TaCu in Pm-3m, started as P4/mmm | GGA-PBE | volume per atom 15.2 Å³ per atom
In₂Ga₃AlN₆ in Cm, No. 8, (001) in-plane biaxial strain of +1.5% | GFN1-xTB (tight binding) | volume per atom 14.4 Å³ per atom
L12 Pd₃Au in Pm-3m, No. 221 | DFT-LDA | volume per atom 14.6 Å³ per atom
PtAu in P4/mmm, No. 123, (110) in-plane biaxial strain of +0.5% | revPBE | volume per atom 17.1 Å³ per atom